Calculated properties

According to PBEsol, Hf6NO (space group P-31c) has an elastic modulus C33 of 272.2 GPa, an elastic modulus C44 of 93.28 GPa and an isotropic Poisson ratio (VRH) of 0.281.
At the PBEsol level, Al4CuMo (space group P4/mmm) shows an elastic modulus C33 of 158.7 GPa, an elastic modulus C44 of 54.69 GPa and an isotropic Poisson ratio (VRH) of 0.379.
At the PBEsol level, SnLaMg (space group Fmmm) (remark: doubtful: it relaxed to a cell whose proportions differ from the given one's by over 8%) shows an elastic modulus C33 of 112.0 GPa, an elastic modulus C44 of 25.40 GPa, an isotropic Poisson ratio (VRH) of 0.240, a longitudinal sound velocity v_l (polycrystalline) of 4.234 km/s, a polycrystalline shear wave velocity of 2.476 km/s and an elastic Debye temperature θ_D of 269.4 K.
At the PBEsol level, NbV2 (space group P63/mmc) shows an elastic modulus C33 of 263.2 GPa, an elastic modulus C44 of 41.62 GPa and an isotropic Poisson ratio (VRH) of 0.394.
At the PBEsol level, AlCu2Ni3 (space group P-3m1) shows an elastic modulus C33 of 352.9 GPa, an elastic modulus C44 of 68.53 GPa, an isotropic Poisson ratio (VRH) of 0.314, a longitudinal sound velocity v_l (polycrystalline) of 6.017 km/s, a polycrystalline shear wave velocity of 3.132 km/s and an elastic Debye temperature θ_D of 468.4 K.
According to PBEsol, ZrScSe (space group P4/nmm) has an elastic modulus C33 of 172.5 GPa, an elastic modulus C44 of 47.39 GPa, an isotropic Poisson ratio (VRH) of 0.282, a longitudinal sound velocity v_l (polycrystalline) of 5.116 km/s, a polycrystalline shear wave velocity of 2.818 km/s and an elastic Debye temperature θ_D of 339.2 K.
At the PBEsol level, NbTaVC3 (space group P3m1) shows an elastic modulus C33 of 565.2 GPa, an elastic modulus C44 of 252.4 GPa and an isotropic Poisson ratio (VRH) of 0.225.
At the AM05 level, CdZnMg2S3Se (space group P4/mmm) shows an elastic modulus C33 of 150.0 GPa, an elastic modulus C44 of 41.15 GPa, an isotropic Poisson ratio (VRH) of 0.246, a longitudinal sound velocity v_l (polycrystalline) of 5.570 km/s, a polycrystalline shear wave velocity of 3.231 km/s and an elastic Debye temperature θ_D of 401.0 K.
At the PBEsol level, AuRb2Cs3Sb2 (space group R-3m) shows an elastic modulus C33 of 38.21 GPa, an elastic modulus C44 of 4.14 GPa, a maximum zone-centre phonon frequency ω_max of the modelled cell of 165.5 cm⁻¹, an isotropic Poisson ratio (VRH) of 0.301, a longitudinal sound velocity v_l (polycrystalline) of 2.222 km/s and a polycrystalline shear wave velocity of 1.185 km/s.
At the PBEsol level, NiPd2Sb6 (space group P-31m) shows an elastic modulus C33 of 109.5 GPa, an elastic modulus C44 of 66.99 GPa, an isotropic Poisson ratio (VRH) of 0.313, a longitudinal sound velocity v_l (polycrystalline) of 4.232 km/s, a polycrystalline shear wave velocity of 2.208 km/s and an elastic Debye temperature θ_D of 260.0 K.
At the r2SCAN level, Sr3BaSb2O (space group I4mm) shows an elastic modulus C33 of 58.65 GPa, an elastic modulus C44 of 23.15 GPa, an isotropic Poisson ratio (VRH) of 0.225, a longitudinal sound velocity v_l (polycrystalline) of 3.931 km/s, a polycrystalline shear wave velocity of 2.341 km/s and an elastic Debye temperature θ_D of 242.8 K.
At the r2SCAN level, SnIn2CdP4 (space group I-42m) shows an elastic modulus C33 of 94.35 GPa, an elastic modulus C44 of 44.94 GPa, an isotropic Poisson ratio (VRH) of 0.286, a longitudinal sound velocity v_l (polycrystalline) of 4.843 km/s, a polycrystalline shear wave velocity of 2.649 km/s and an elastic Debye temperature θ_D of 298.3 K.